Simulation summary

With r2SCAN+D3(BJ), we obtain for Sn5S8Se2 (C2/m) a lattice constant a of 13.65 Å, a cell length b of 3.694 Å, a c of 14.13 Å, a theoretical density of 4.706 g cm⁻³, an average distance from each atom to its closest neighbor of 2.582 Å and a cell angle beta (conventional cell) of 92.66 deg.

Calculations on La6Ru2Zn (C2/m) with r2SCAN yield a lattice constant a of 10.47 Å, a cell length b of 5.303 Å, a c of 9.243 Å, a theoretical density of 7.222 g cm⁻³, an average distance from each atom to its closest neighbor of 2.781 Å and a cell angle beta (conventional cell) of 99.47 deg.

Calculations on P substituting for Te (site 1 of 3) in TiPt2Se3Te3 (P3m1) (1 in 12) with BEEF-vdW yield a density of states within about 0.4 eV of the Fermi energy of 0.473 states/eV per atom, a degree of spin polarisation around EF of 27.77 %, a M_tot per cell of 1.426 Bohr magnetons and a largest atomic spin magnetic moment of 0.386 Bohr magnetons.

With r2SCAN, we obtain for KNaC2 (010) (Pnma) (10.9 Å thin film) a surface energy γ of 0.47 J/m^2.